DFT results

| Formula | Space group | System | Functional | Remark | Surface energy σ [J/m²] |
|---|---|---|---|---|---|
| rhombohedral Pd2AuBi4 | No. 166 | (10-11) face, film thickness 3.9 Å | DFT (LDA) | doubtful: it includes the strain energy of another functional's geometry | 0.61 |
| orthorhombic In3Ga2P5 | No. 44 | (010) face, film thickness 10.1 Å | DFT (LDA) | doubtful: it includes the strain energy of another functional's geometry | 0.87 |
| corundum-type V2O3 | - | (11-20) face, film thickness 7.2 Å | PET-OMat-S (machine-learned potential) | - | 1.40 |
| hexagonal FePt2 | No. 194 | (11-20) face, film thickness 8.6 Å | DFT-PBEsol | - | 1.92 |
| tetragonal Cu2CdGeSe4 | - | (100) face, film thickness 11.5 Å | DFT (r2SCAN) | - | 0.69 |
| tetragonal MgHfZn | No. 129 | (100) face, film thickness 9.6 Å | r²SCAN+SOC | doubtful: it includes the strain energy of another functional's geometry | 1.46 |
| orthorhombic MgPdGa | No. 62 | (100) face, film thickness 8.7 Å | MACE-MPA-0 (machine-learned potential) | - | 0.92 |
| tetragonal K2MgH4 | No. 139 | (001) face, film thickness 6.7 Å | LAK | doubtful: it includes the strain energy of another functional's geometry | 0.18 |
| NpB12 | Fm-3m | (001) surface, 7.4 Å film | PBEsol+SOC | doubtful | 4.15 |
| orthorhombic Cd2Hg3S3Se2 | No. 44 | (010) face, film thickness 8.5 Å | DFT-PBEsol | - | 0.26 |
| K4ThO4 | C2/m | (010) surface, 5.6 Å film | r²SCAN+D3(BJ) | doubtful: it includes the strain energy of another functional's geometry | 0.85 |
| tetragonal YAg2GaAl | No. 129 | (100) face, film thickness 8.3 Å | DFT (r2SCAN) | - | 1.28 |
| Zr2PdGe2 | P4/mbm | (100) surface, 9.9 Å film | SevenNet-l3i5 (machine-learned potential) | - | 1.50 |
| orthorhombic Ba2HgSb2 | No. 36 | (100) face, film thickness 4.9 Å | HSEsol | doubtful: it includes the strain energy of another functional's geometry | 0.54 |
| orthorhombic Pd2B | No. 58 | (110) face, film thickness 13.8 Å | DFT-PBEsol | - | 1.59 |
| BiSb3Se6 | P21/m | (010) surface, 8.0 Å film | DFT (r2SCAN) | - | 0.16 |
| tetragonal Hf3Fe2In | No. 123 | (110) face, film thickness 12.9 Å | PET-OMat-S (machine-learned potential) | - | 1.58 |
| Sr2Ca4La | P3m1 | (11-20) surface, 7.8 Å film | DFT-PBEsol | - | 0.51 |
| orthorhombic Sr2Au | No. 58 | (001) face, film thickness 9.0 Å | hybrid DFT (HSE06) | doubtful: it includes the strain energy of another functional's geometry | 0.49 |
| tetragonal La2RuZn4 | No. 129 | (100) face, film thickness 10.6 Å | PET-OMat-S (machine-learned potential) | - | 0.91 |
| trigonal SrCa2N2 | No. 164 | (11-20) face, film thickness 5.9 Å | DFT-PBEsol | - | 1.16 |
| rhombohedral PtAg | No. 166 | (10-11) face, film thickness 9.6 Å | hybrid DFT (HSE06) | doubtful: it includes the strain energy of another functional's geometry | 1.24 |
| tetragonal BaMg3La2 | No. 123 | (110) face, film thickness 11.3 Å | BLYP | - | 0.53 |
| hexagonal Sc3IrGa5 | No. 189 | (10-10) face, film thickness 17.1 Å | PET-MAD-S 1.6 (machine-learned potential) | - | 1.62 |